{"formula": "cubic ErPt3", "sg": "Pm-3m", "xc": "DFT-HSE06", "remark": "doubtful", "electronic DOS in a window of about ±0.2 eV centered on the Fermi energy [states/eV per atom]": 0.482}
{"formula": "tetragonal Ni2InBi", "sg": "P4mm", "xc": "DFT (LDA)", "electronic DOS in a window of about ±0.2 eV centered on the Fermi energy [states/eV per atom]": 0.436, "mean Fermi speed [10⁵ m/s]": 5.259}
{"formula": "Ru3Ni2Al5", "sg": "P2/m", "case": "+1.5% biaxial strain in the (001) plane", "xc": "DFT-PBEsol", "electronic DOS in a window of about ±0.2 eV centered on the Fermi energy [states/eV per atom]": 0.249, "energy difference ΔE with respect to the unstrained lattice [meV per atom]": 6.054, "average in-plane normal stress (+ tensile, − compressive) [GPa]": 5.256}
{"formula": "tetragonal ScTa2Ga4", "sg": "I4/mmm", "xc": "MS-PBEl", "electronic DOS in a window of about ±0.2 eV centered on the Fermi energy [states/eV per atom]": 0.372}
{"formula": "cubic CoPtAs", "sg": "F-43m", "xc": "WC", "electronic DOS in a window of about ±0.2 eV centered on the Fermi energy [states/eV per atom]": 0.871, "mean Fermi speed [10⁵ m/s]": 2.698, "maximum local spin moment [μB]": 0.001, "electron spin polarization in an energy window around EF [%]": 30.81}
{"formula": "orthorhombic Sc5SbBi4", "sg": "Immm", "xc": "DFT-PBEsol", "electronic DOS in a window of about ±0.2 eV centered on the Fermi energy [states/eV per atom]": 0.204}
{"formula": "rhombohedral LiTiPb2O6", "sg": "R3", "xc": "DFT-HSE06", "electronic DOS in a window of about ±0.2 eV centered on the Fermi energy [states/eV per atom]": 0.183}
{"formula": "hexagonal BaPd5", "sg": "P6/mmm", "xc": "DFT-r2SCAN", "electronic DOS in a window of about ±0.2 eV centered on the Fermi energy [states/eV per atom]": 0.903}
{"formula": "Al8Sn", "sg": "I4/mmm", "xc": "PBEsol+D3(BJ)", "electronic DOS in a window of about ±0.2 eV centered on the Fermi energy [states/eV per atom]": 0.402}
{"formula": "cubic CoPt7", "sg": "Fm-3m", "case": "+2% biaxial strain in the (001) plane, other dimensions held", "xc": "DFT-r2SCAN", "remark": "doubtful", "electronic DOS in a window of about ±0.2 eV centered on the Fermi energy [states/eV per atom]": 0.989}
{"formula": "monoclinic SnAsSe2", "sg": "P21/m", "xc": "DFT-HSE06", "electronic DOS in a window of about ±0.2 eV centered on the Fermi energy [states/eV per atom]": 0.162}
{"formula": "tetragonal LaNiCuSi2", "sg": "P4/nmm", "case": "+1.5% biaxial strain in the (001) plane", "xc": "rSCAN", "electronic DOS in a window of about ±0.2 eV centered on the Fermi energy [states/eV per atom]": 0.389}
{"formula": "Ca3Mg3In2Ga", "sg": "P-62m", "xc": "r2SCAN+SOC", "remark": "doubtful", "electronic DOS in a window of about ±0.2 eV centered on the Fermi energy [states/eV per atom]": 0.485}
{"formula": "beta-Cr2N", "sg": "P-31m", "case": "+3% uniaxial strain along [1-100], other dimensions held", "xc": "DFT-PBEsol", "electronic DOS in a window of about ±0.2 eV centered on the Fermi energy [states/eV per atom]": 1.040, "energy difference ΔE with respect to the unstrained lattice [meV per atom]": 12.11, "stress along the uniaxial loading direction (positive for tension) [GPa]": 14.06}
{"formula": "orthorhombic NbGeO4", "sg": "Cmmm", "case": "-2% biaxial strain in the (001) plane", "xc": "DFT-PBEsol", "electronic DOS in a window of about ±0.2 eV centered on the Fermi energy [states/eV per atom]": 0.250, "energy difference ΔE with respect to the unstrained lattice [meV per atom]": 12.18, "average in-plane normal stress (+ tensile, − compressive) [GPa]": -9.070}
{"formula": "orthorhombic Y2Sn3", "sg": "Cmcm", "xc": "rMS-RPBEl", "electronic DOS in a window of about ±0.2 eV centered on the Fermi energy [states/eV per atom]": 0.516}